Simulation summary

rSCAN predicts that AlB2-type HfB2 (uniaxially strained by +2% along [1-100], zero transverse strain) has a calculated bandgap energy of 0.0 eV. In experiments on unstrained HfB2 (P6/mmm), the band gap is 0 eV (a metal, no gap).